Calculated properties

Within HSE06, the Mg-H pair (Mg_B–Hᵢ) in hexagonal boron nitride (at the measured lattice, charge +1, spin 1/2, about C1 symmetry, nucleus: B with 3 N at 1.44 Å, 1.44 Å from the atom with the most spin) (remark: in a test radical the isotropic part was over 25% off the all-electron value) is found to have an A(¹¹B) principal value (smallest in magnitude) of -11.4 MHz, an intermediate-magnitude principal value of A(¹¹B) of -19.9 MHz, a largest-magnitude principal value of A(¹¹B) of -22.8 MHz and a core-polarization contribution to the ¹¹B isotropic hyperfine coupling constant of 1.24 MHz.
A C atom (in C7H12HfNO; bonded to H, 2 C and Hf; one of 5 alike) of the adsorbed product of the step O-Hf(C5H5)(NMe2)2* + H2O → O-Hf(C5H5)(NMe2)(OH)* + HNMe2 (earlier: HfCp(NMe2)3 binds at O-H and loses NMe2 as HNMe2) on hydroxylated monoclinic ZrO2(001), with 7.5 bridging OH per nm² (coverage 0.93 per nm²) was studied in HSE06 ΔSCF on r2SCAN+rVV10 geometries (remark: not checked against measurements; the product may have lower forms), where its carbon 1s core-electron binding energy shift (ΔCEBE) relative to C bonded to H, 2 C and Hf in tris(dimethylamino)cyclopentadienyl hafnium vapor equals -0.26 eV.